Q: What does GGA-PBEsol give for the (301) surface of W (Im-3m) (unreconstructed, vicinal to (100)) (remark: not checked against measurements)?
A: The work function is 4.17 eV.
Experimentally, W (bcc, Im-3m) has a work function of 4.55 eV (apparent work function, thermionic emission).

Q: What does r2SCAN+rVV10 on rescaled PBEsol geometries give for the (202̄3) facet of cobalt (P6₃/mmc, #194) (unreconstructed, terrace ending in a close pair of planes, vicinal to (10-11), lowest-energy edge termination in PBEsol, whose least coordinated atom is Co with 7 neighbours) (remark: not checked against measurements)?
A: The work function is 4.69 eV.
When Co (phase not stated) is measured, the work function is 5 eV (typical literature value).

Q: What does r2SCAN meta-GGA give for cleavage fracture on a (001) plane decorated with O_Si substitutional defects in molybdenum disilicide (I4/mmm, #139) (C11b structure, 2.44 O per nm² or 1 per 4 primitive cells of the plane, neutral cell, cut between atomic planes 1.33 Å apart, with Si outermost on both sides, with O on the relaxed surface after cleaving)?
A: The work function (of the face with O) is 4.48 eV.

Q: What does r2SCAN+rVV10 give for TiN(111), with a full layer of O in the places of the next N, and H on one O in three (remark: an idealized termination)?
A: The work function is 3.55 eV.

Task: estimate the LDA on rescaled PBEsol geometries result for the (320) facet of iridium (Fm3̄m, #225) (unreconstructed, vicinal to (110)) (remark: not checked against measurements).
Answer: work function 5.27 eV
When Ir (phase not stated) is measured, the work function is 5.4 eV (value at 0 K, vacuum thermionic emission).

Q: What does r2SCAN+rVV10 on rescaled PBEsol geometries give for the (335) facet of platinum (Fm3̄m, #225) (unreconstructed, vicinal to (111)) (remark: not checked against measurements; run without spin, though a magnetic state lies lower)?
A: The work function is 5.72 eV.
Experiment gives Pt (Fm-3m) a work function of 5.3 eV (in vacuum).

Q: What does r2SCAN meta-GGA give for the (211) surface of Rh (Fm-3m) (15.5 Å slab, relaxed in the 1×1 cell, cut between atomic planes 0.78 Å apart) (remark: r2SCAN probably overstates the clean faces' magnetism)?
A: The work function is 4.83 eV.
As measured, Rh (Fm-3m) has a work function of 4.98 eV (thermionic).

Task: estimate the r2SCAN meta-GGA result for cleavage fracture on a (0001) plane decorated with Al_Ru substitutional defects in ruthenium (P6₃/mmc, #194) (15.79 Al per nm² or 1 per primitive cell of the plane, neutral cell, cut between atomic planes 2.13 Å apart, with Al on the relaxed surface after cleaving).
Answer: work function (of the face with Al) 4.39 eV

Q: What does RPBE on rescaled PBEsol geometries give for the (335) surface of Ni (Fm-3m) (unreconstructed, vicinal to (111)) (remark: not checked against measurements)?
A: The work function is 4.62 eV.
When Ni (fcc, Fm-3m) is measured, the work function is 5 eV (photoelectric).